Computed values

r2SCAN+rVV10 run on diamond(100)-(2×1) surface with H on both atoms of every dimer, one each, following adsorption of 2.0 HF per nm², A = 1.01 nm² per surface cell (remark: a rebuilt layer, which a real surface needn't reach; from a provisional projection) finished: mean H-F ICOHP (added H bonded to 1 F) = -9.35 eV, mean H-F bond order ICOBI (added H bonded to 1 F) = 0.67
HSE06 run on F on N's site near the interface of Si3N4 on the polar faces of GaN, 3.2 Å into the GaN from interface 1, the Ga face, (0001), of GaN against Si3N4 (remark: one site in one model; a metastable level; this method missed its lab check) finished: transition level above valence band of GaN (+2/+1) = 2.66 eV, transition level above valence band of GaN (+1/0) = 2.39 eV
ωB97M-V/C-PCM//B3LYP-D4 with no outer waters run on aqueous [WO₃(OH)]⁻ + C₆H₅NO₂ ⇌ [WO₂(C₆H₄NO₂)(OH)₂]⁻, ligand, in any protonation state: picolinate (remark: not checked against measurements, and ωB97M-V/SMD's mean absolute error on binding constants is 9.3 log units) finished: log10 of the equilibrium constant at 25 °C = 9.2
r2SCAN + Kubo-Greenwood on PBEsol geometries run on Al₂Ti [Cmmm, #65], anti-site disordering, Bragg–Williams S = 0.74 (1 perfect order, 0 complete disorder), ferromagnetic initial moments, no thermal vibrations, orientationally averaged, spin-up and spin-down channels conducting in parallel (remark: not checked against measurements; spin mixing could raise it; this functional tends to overestimate metals' moments; relaxed without spin) finished: residual resistivity = 147 μΩ cm
LAK on r2SCAN geometries run on amorphous In-Ga-Zn-O (In:Ga:Zn = 2:3:1), In atom (bonded to 6 O at 2.14 to 2.43 Å), melt-quench model no. 5, without defects (remark: such values missed their lab check, which had only other elements; a learned potential made the glass) finished: quadrupole coupling C_Q of ¹¹⁵In = 213 MHz
r2SCAN+rVV10 run on hydroxylated monoclinic HfO₂(1̄11) with terminal and bridging OH densities of 2.3 and 2.3 nm⁻² respectively, band of the O-H stretch of hydrogen-bonded OH bonded to two Hf (one mode per cell) at the reacting site after the step O-H* + HfCp2Cl2 → O-Hf(C5H5)2Cl* + HCl, A_cell = 1.3 nm² (remark: the product may have lower forms) finished: mean length of the stretching bonds = 0.981 Å, Cartesian force constant between the bond's two atoms (along the bond) = 40.4 eV/Å², hydrogen-bond length from H to O = 1.89 Å
HSE06 ΔSCF on r2SCAN+rVV10 geometries run on amorphous InGaZnO₄ surface with OH at an areal density of 6.9 nm⁻², C atom (in a molecule with no bond to the surface; bonded to 3 H and C; one of 4 alike) of intact adsorbed SiH3(NiPr2), surface coverage 0.86 nm⁻² (remark: not checked against measurements; one small patch, and a learned potential made the glass; the surface is metastable, as it has a lower form) finished: core-level C 1s binding-energy shift (relative to C bonded to 3 H and C in gaseous SiH3(NiPr2)) = -0.58 eV
LAK on r2SCAN geometries run on amorphous Ga-Zn oxide (Ga:Zn = 1:2), Ga atom (with a share of the trapped electrons; neighbours O at 1.89, 1.90 and 1.97 Å; nearest metal Zn at 2.47 Å; 3.17 Å from the defect) at interstitial H (charge -1; as a hydroxyl; nearest metals Zn at 2.5 Å, Ga at 2.5 Å, Zn at 2.6 Å, Zn at 2.7 Å and Zn at 3.0 Å) (remark: such values missed their lab check; a learned potential made the glass; metals trap two of the electrons, and in HSE06 such forms are almost never as stable as charge +1; includes a lasting rearrangement of the glass) finished: quadrupole coupling C_Q of ⁷¹Ga = -22.9 MHz, field-gradient asymmetry η = 0.37
r²SCAN run on Pt diffusion along the coincidence-site-lattice interface between Rh(111) and O-terminated α-quartz SiO₂(0001), 13:4 coincidence cell, rotation angle 13.9°, SiO₂ strained by -1.5% and -1.5% (remark: this method missed its lab check; an idealized interface) finished: migration barrier of the pair of substitutional Pt and a vacancy on Rh sites (along [-101]) = 2.20 eV, migration barrier of the pair of substitutional Pt and a vacancy on Rh sites (along [1-21]) = 2.20 eV, migration barrier of the Pt interstitial or interstitialcy (along [-101]) = 2.66 eV, migration barrier of the Pt interstitial or interstitialcy (along [1-21]) = 2.66 eV
HSE06 run on cubic boron monoarsenide, antisite As on the B sublattice paired with substitutional C on the As site (As_B–C_As), energetically preferred configuration in each charge state (remark: not checked against measurements) finished: change in formation energy at a hydrostatic volume change of -1.5% (charge -1, Fermi level at the valence band top) = 6 meV, change in formation energy at a hydrostatic volume change of +1.5% (charge -1, Fermi level at the valence band top) = -11 meV, change in formation energy at -2% biaxial strain in the (001) plane in the most favourable orientation (charge -1, Fermi level at the valence band top) = -186 meV, change in formation energy at +2% biaxial strain in the (001) plane in the most favourable orientation (charge -1, Fermi level at the valence band top) = -326 meV, change in formation energy at -1% strain under uniaxial stress along [110] in the most favourable orientation (charge -1, Fermi level at the valence band top) = -137 meV, change in formation energy at +1% strain under uniaxial stress along [110] in the most favourable orientation (charge -1, Fermi level at the valence band top) = -161 meV
LAK on r2SCAN geometries run on Zn₂SnO₄ (P₄₁₂₂) with a 3.12% Mo fraction on the Zn sublattice (7.7×10²⁰ cm⁻³), neutral dopants periodically arranged on sites with 6-fold oxygen coordination, undoped lattice constants from r2SCAN, SOC omitted (remark: not checked against measurements) finished: Fermi level above the conduction band edge = 0.928 eV
r2SCAN with semicore states run on amorphous Ga-Zn oxide (Ga:Zn = 5:1), Zn atom (bonded to 6 O at 1.93 to 2.41 Å), defect-free, quenched sample 3 (remark: such values missed their lab check; a learned potential made the glass) finished: quadrupole coupling C_Q of ⁶⁷Zn = -22.5 MHz
rev-vdW-DF2 run on pristine Ir(111), ordered monolayer of the phosphonic acid C6H7O3P (R-PO(OH)2 → RPO3* + H2, R = phenyl), Γ = 4.49 molecules nm⁻², 2/cell (remark: not checked against measurements; a thicker slab probably binds a little more strongly) finished: reaction energy per molecule (from the uncoated surface and the gas, negative if favourable) = -1.26 eV, reaction energy per area (from the uncoated surface and the gas, negative if favourable) = -5.7 eV/nm²
PBEsol on HSE06 geometries run on gallium mononitride (GaN), substitutional Ca on the Ga site (Ca_Ga), net charge +1, S = 1 spin state, roughly Cs-symmetric finished: net spin on all the Ca atoms = 0.06 electrons, net spin on all the Ga atoms = 0.00 electrons, net spin on all the N atoms = 1.94 electrons
r²SCAN run on amorphous In-Ga-Zn oxide (In:Ga:Zn = 1:4:1), O atom (bonded to 3 Ga; 3.57 Å from the defect) at interstitial H (charge -1; as H on metal; nearest metals Ga at 1.7 Å, Zn at 1.8 Å, Ga at 2.8 Å, Ga at 3.0 Å and Ga at 3.1 Å) (remark: such values missed their lab check; a learned potential made the glass; usually not the lowest form at this charge) finished: quadrupole coupling C_Q of ¹⁷O = 5.63 MHz, field-gradient asymmetry η = 0.35
HSE06 ΔSCF run on Al₀.₂₅Ga₀.₇₅N grown pseudomorphically on GaN(0001), Al atom (bonded to 3 N at 1.81 to 1.82 Å; 2.4 Å from the defect's centre; 0.8 Å into the Al0.25Ga0.75N from the interface at the N face (000-1) of GaN) at an N vacancy (charge +3; 1.6 Å into the Al0.25Ga0.75N from the interface at the N face (000-1) of GaN) in a stack (remark: atoms' shifts narrowly missed their lab check; one small model of the interface; the alloy is an ordered stand-in; the frozen core made Al's shifts 12% off in test molecules) finished: core-level Al 2p binding-energy shift (relative to the mean line inside the Al0.25Ga0.75N without the defect) = 1.81 eV
r2SCAN on r2SCAN+rVV10 geometries run on bare InP (110) substrate, Cl atom (bonded to In of the surface) of reacted SiCl4 (split into Cl3Si (on P) and Cl (on In)), surface coverage 0.68 nm⁻² (remark: other products may be lower) finished: Bader charge of Cl (ground state) = -0.63 e, Bader charge of Cl (with the core hole, counting its charge) = 0.06 e, adsorbate's gain of Bader electrons with the core hole (which overstates the charge transfer) = 0.27
r2SCAN+rVV10 run on vacant oxygen site near the boundary between (001)-oriented SnO and its amorphous Al₂O₃ overlayer, interface 2, depth 6.1 Å into a-Al₂O₃, 3 aluminum neighbors (remark: one site in one model; one charge is only metastable; a lower structure may be missing; the same calculation in HSE06 missed its lab check) finished: transition level above valence band of SnO (+2/+1) = 0.94 eV
r²SCAN run on corundum (aluminum(III) oxide), substitutional Ag on the Al site (Ag_Al), total magnetization (μB): 2 for q = 0, 1 for q = -1 (remark: this method missed its lab check) finished: transition level above valence band (0/-1) = 2.40 eV, transition level below conduction band (0/-1) = 4.75 eV
HSE06 run on hafnium zirconate (HfZrO₄) [Pc, #7], substitutional Sc on the Hf site paired with interstitial H (Sc_Hf–Hᵢ), ordered alloy, ground-state structure in each charge state (remark: the supercell may bias an open shell's anisotropy; not checked against measurements) finished: change in formation energy at a hydrostatic volume change of -1.5% (charge +1, Fermi level at the valence band top) = 42 meV, change in formation energy at a hydrostatic volume change of +1.5% (charge +1, Fermi level at the valence band top) = -48 meV, change in formation energy at -2% biaxial strain in the (001) plane (charge +1, Fermi level at the valence band top) = 1 meV, change in formation energy at +2% biaxial strain in the (001) plane (charge +1, Fermi level at the valence band top) = -31 meV, change in formation energy at -1% strain under uniaxial stress along [100] (charge +1, Fermi level at the valence band top) = 6 meV, change in formation energy at +1% strain under uniaxial stress along [100] (charge +1, Fermi level at the valence band top) = -9 meV
HSE06 ΔSCF on r2SCAN geometries run on romarchite (tin(II) oxide), substitutional In on the Sn site paired with an O vacancy (In_Sn–V_O), charge +1, atom: O with 3 Sn at 2.15 to 2.26 Å and 1 In at 2.41 Å, 2.4 Å from the defect (remark: such values missed their lab check) finished: core-level O 1s binding-energy shift (relative to the perfect crystal) = 0.04 eV
rev-vdW-DF2//r2SCAN+rVV10 run on bare α-quartz SiO2(0001), closed by siloxane bridges, reaction SiH2(NEt2)2 → SiH2(NEt2)* + NEt2* (dissociative adsorption), 1.44 nm² cell (remark: not checked against measurements) finished: adsorption energy before reaction (negative if bound) = -0.55 eV
TASK run on Ge dangling bond (backed by two Si and one Ge) with N in place of the Ge near the interface of SiO2 on relaxed Si0.25Ge0.75(001), 1.4 Å deep in Si₀.₂₅Ge₀.₇₅, measured from interface 1 (remark: one site in one model; shallow levels aren't counted) finished: stable charge with the Fermi level at the VBM of Si0.25Ge0.75 = 0.00 e, stable charge with the Fermi level at the CBM of Si0.25Ge0.75 = -1 e
HSE06 run on zircon-type hafnium(IV) silicate, substitutional B on the Si site paired with interstitial H (B_Si–Hᵢ), charge +1, spin 1/2, about C1 symmetry, nucleus: B with 4 O at 1.41 to 1.58 Å, part of the defect, 1.55 Å from the atom with the most spin finished: quadrupole coupling eQVzz/h of ¹¹B = -1.42 MHz, field-gradient asymmetry η = 0.82, net spin on the atom (in its Voronoi cell) = -0.014 electrons, net s spin on the atom (in its PAW sphere) = -0.004 electrons, net p spin on the atom (in its PAW sphere) = -0.014 electrons
r2SCAN on r2SCAN+rVV10 geometries run on bare TiN(100), surface N atom (bonded to 5 Ti, and to Si of the adsorbate; 0.3 Å above the adsorbate-free surface's top heavy atom) beside intact adsorbed SiMe2Cl2, coverage 0.86 per nm² (remark: partly dissociated, with a bond stretched by over 18%; at best metastable, as a reacted form is lower) finished: Bader charge of N (ground state) = -2.08 e, Bader charge of N (with the core hole, counting its charge) = -1.65 e
harmonic transition-state theory on r2SCAN+rVV10//rev-vdW-DF2 run on the reaction AlCl3* → AlCl2* + Cl* on Al-terminated Ni2Al3(10-11) (remark: the same calculation in rev-vdW-DF2 missed its lab check on barriers) finished: log10 of the forward rate constant in s⁻¹ (200 °C) = 7.4, log10 of the forward rate constant in s⁻¹ (300 °C) = 8.4, log10 of the forward rate constant in s⁻¹ (400 °C) = 9.1, log10 of the backward rate constant in s⁻¹ (300 °C, per site at unit coverages) = 9.7, log10 of the reaction probability per collision from the gas (300 °C) = 0.0
HSE06 run on h-boron nitride, substitutional Mg on the B site (Mg_B), at the measured lattice, charge 0, spin 1/2, about C1 symmetry, nucleus: B with 3 N at 1.39 to 1.47 Å, 3.02 Å from the atom with the most spin (remark: in a test radical the isotropic part was over 25% off the all-electron value) finished: principal ¹¹B hyperfine value (smallest in size) = -3.83 MHz, principal ¹¹B hyperfine value (middle in size) = -6.37 MHz, principal ¹¹B hyperfine value (largest in size) = -8.09 MHz, core-polarization part of the isotropic ¹¹B hyperfine coupling = 0.46 MHz
r2SCAN+rVV10 run on low-k organosilicate glass (SiCOH) with a 1:3 CH3:Si ratio (Si₃₀C₁₀O₅₅H₃₀ supercell), reaction Si-CH3 + H2S → Si-SH + CH4 of one molecule with one Si-CH3 bond, at one 1.84 Å bond picked for a low product, with the attacked Si bonded to 3 O and 1 C, and the leaving C to 3 H and 1 Si at angles of 110°, 111° and 112° to the bond, before the molecule comes (remark: the glass is a bond-switching model) finished: Bader charge of the attacked Si = 3.15 e, Bader charge of the leaving C = -0.78 e
r2SCAN+rVV10 run on amorphous SiC:H dielectric whose H atomic fraction is 42% (represented by Si₄₀C₄₄H₆₀), reaction Si-CH3 + HBr → Si-Br + CH4 of one molecule with one Si-CH3 bond, for cleavage of one typical Si–C bond of length 1.86 Å, Si center bound to 4 C, departing C bound to 3 H and 1 Si, angles at C of 107°, 113° and 114° to the bond (remark: the glass is a bond-switching model) finished: zero-point correction to the energy of the molecule beside the bond before it reacts (relative to the free gas and the empty glass) = 0.04 eV, zero-point correction to the reaction energy (from the free gas and the empty glass, with the by-product removed to the gas) = 0.08 eV
DD-PBE0 on HSE06 geometries run on cubic yttrium sesquioxide, substitutional Ge on the Y site paired with substitutional N on the O site (Ge_Y–N_O), charge +1, spin 1/2, on the Y site with 6 O at a mean 2.28 Å, about C1 symmetry, nucleus: O with 4 Y at 2.19 to 2.31 Å, 4.69 Å from the atom with the most spin finished: isotropic ¹⁷O hyperfine coupling a = -2.99 MHz, axial ¹⁷O hyperfine coupling b (A∥ = a + 2b) = -1.16 MHz, quadrupole coupling eQVzz/h of ¹⁷O = -0.85 MHz, net spin on the atom (in its Voronoi cell) = 0.006 electrons
G0W0@ωB97X-D3(BJ)//ωB97X-D3(BJ) run on gaseous GeF3I, name: trifluoroiodogermane finished: binding energy of occupied level 1 (counted from the highest, with levels of like energy grouped) = 11.4 eV, binding energy of occupied level 2 (counted from the highest, with levels of like energy grouped) = 13.5 eV, binding energy of occupied level 3 (counted from the highest, with levels of like energy grouped) = 15.5 eV, binding energy of occupied level 4 (counted from the highest, with levels of like energy grouped) = 16.0 eV, binding energy of occupied level 5 (counted from the highest, with levels of like energy grouped) = 16.8 eV, binding energy of occupied level 6 (counted from the highest, with levels of like energy grouped) = 17.4 eV
r²SCAN run on a-GaZnO (Ga:Zn = 2:1), O atom (bonded to 3 Ga and 1 Zn; to 2 Ga and 2 Zn without the defect; 2.42 Å from the defect) at an O vacancy holding one H (charge +1; as H on metal; the missing O was bonded to 3 Ga; nearest metals Ga at 1.8 Å, Ga at 1.9 Å, Ga at 2.8 Å, Ga at 3.5 Å and Ga at 3.7 Å) (remark: such values missed their lab check; a learned potential made the glass; includes a lasting rearrangement of the glass) finished: quadrupole coupling C_Q of ¹⁷O = -1.82 MHz, field-gradient asymmetry η = 0.61